Calculations on neutral tantalum on the molybdenum site (Ta_Mo) in TaNbMoP3 [Cm] (36-atom cell) with HSE12s yield a mean density of states in a window of roughly ±0.4 eV centred on E_F of 0.297 states/eV per atom.

Calculations on a neutral cesium vacancy (V_Cs) (8-fold site) in Cs3OsO4 [I4/mmm] (32-atom cell) with PBEsol yield a mean density of states in a window of roughly ±0.4 eV centred on E_F of 0.512 states/eV per atom, a near-E_F spin polarization of 43.69 %, a total spin moment m_s of the cell of 3 μ_B and a largest on-site spin moment of 0.310 μ_B.

Calculations on Se substituting for N in Hf2Zr2CN [Cmmm] (1 in 4) with HISS yield a mean density of states in a window of roughly ±0.4 eV centred on E_F of 0.355 states/eV per atom.

Calculations on a neutral zinc vacancy (V_Zn) in MoZn3 [Pm-3m] (32-atom cell) with PBEsol yield a mean density of states in a window of roughly ±0.4 eV centred on E_F of 0.292 states/eV per atom.

Calculations on YbAl2Si2 [P-3m1] with PBEsol (remark: doubtful: the average over energy may be far from the value at the Fermi level itself, and can even change the other way) yield a mean density of states in a window of roughly ±0.4 eV centred on E_F of 2.361 states/eV per atom.

Calculations on substitutional silver on the gold site (Ag_Au) in BaAu2Ga2 [I4/mmm] (1 in 10) with r2SCAN yield a mean density of states in a window of roughly ±0.4 eV centred on E_F of 0.499 states/eV per atom.

Calculations on Cd substituting for Al in Nb2Mo2AlC3 [P63/mmc] (25% Cd) with r²SCAN+SOC yield a mean density of states in a window of roughly ±0.4 eV centred on E_F of 0.417 states/eV per atom.

Calculations on La substituting for Y in Mg3Y3Pt2Al [P31m] (1 in 9) with r2SCAN yield a mean density of states in a window of roughly ±0.4 eV centred on E_F of 0.645 states/eV per atom.

Calculations on substitutional hafnium on the calcium site (Hf_Ca) in Ca3InO [Pm-3m] (1 in 21) with N12 yield a mean density of states in a window of roughly ±0.4 eV centred on E_F of 0.474 states/eV per atom.

With r²SCAN+SOC, we obtain for substitutional strontium on the barium site (Sr_Ba) (site 1 of 2) in NaBa3Ru2O9 [P-3m1] (1 in 6) a mean density of states in a window of roughly ±0.4 eV centred on E_F of 0.616 states/eV per atom.

With mBEEF, we obtain for VRuRhZn [F-43m] a mean density of states in a window of roughly ±0.4 eV centred on E_F of 0.505 states/eV per atom.

Calculations on Ti8Al7Ge [Imma] (far pair) with PBEsol yield a mean density of states in a window of roughly ±0.4 eV centred on E_F of 0.826 states/eV per atom and an E_int of the pair (< 0 for attraction) of 0.050 eV.

With r²SCAN+D3(BJ), we obtain for substitutional germanium on the tantalum site (Ge_Ta) (13-fold site) in Ta2Se [P4/nmm] (12.5% Ge) a mean density of states in a window of roughly ±0.4 eV centred on E_F of 0.488 states/eV per atom.

Calculations on neutral indium on the scandium site (In_Sc) in Sc3Pd2In3 [P-62m] (24-atom cell) with HSE06 yield a mean density of states in a window of roughly ±0.4 eV centred on E_F of 0.453 states/eV per atom.

Calculations on a neutral selenium vacancy (V_Se) in TaSnS2Se2 [P-3m1] (24-atom cell) with TM yield a mean density of states in a window of roughly ±0.4 eV centred on E_F of 0.257 states/eV per atom.

With HISS, we obtain for a neutral nitrogen interstitial (N_i) in Zr3Pt2PdZn3 [P31m] (27-atom cell) a mean density of states in a window of roughly ±0.4 eV centred on E_F of 0.447 states/eV per atom.

With HSE06, we obtain for neutral copper on the aluminum site (Cu_Al) in Pt3CuAl2 [P4/mmm] (24-atom cell) a mean density of states in a window of roughly ±0.4 eV centred on E_F of 0.203 states/eV per atom.

Calculations on LaWN2 [C2/m] with rev-vdW-DF2 yield a mean density of states in a window of roughly ±0.4 eV centred on E_F of 0.328 states/eV per atom.

Calculations on substitutional selenium on the sulfur site (Se_S) (site 2 of 3) in Sc5GeS5 [C2/m] (1 in 20) with r2SCAN yield a mean density of states in a window of roughly ±0.4 eV centred on E_F of 0.223 states/eV per atom.

Calculations on Mo2RuAl5 [P4/mmm] with WC yield a mean density of states in a window of roughly ±0.4 eV centred on E_F of 0.721 states/eV per atom.

Calculations on ordered NbTe1.75S0.25 [P3m1] with LDA (remark: doubtful: the cells may differ in a second way, such as a distortion that only some of them made, so their differences needn't come from the stated change) yield a mean density of states in a window of roughly ±0.4 eV centred on E_F of 0.743 states/eV per atom.

Calculations on a neutral Sc-on-Al antisite in Sc3PtGa2Al3 [P-62m] (27-atom cell) with rMS-RPBEl (remark: doubtful: the average over energy may be far from the value at the Fermi level itself, and can even change the other way) yield a mean density of states in a window of roughly ±0.4 eV centred on E_F of 0.350 states/eV per atom.

With GFN1-xTB (tight binding), we obtain for a neutral silicon vacancy (V_Si) (site 3 of 5) in Si4C [Imm2] (30-atom cell) a mean density of states in a window of roughly ±0.4 eV centred on E_F of 0.086 states/eV per atom.

With rVV10, we obtain for substitutional indium on the molybdenum site (In_Mo) (site 1 of 2) in Mo2V2S3Te5 [P3m1] (1 in 6) a mean density of states in a window of roughly ±0.4 eV centred on E_F of 0.534 states/eV per atom, a near-E_F spin polarization of -8.24 %, a total spin moment m_s of the cell of 5.147 μ_B and a largest on-site spin moment of 0.955 μ_B.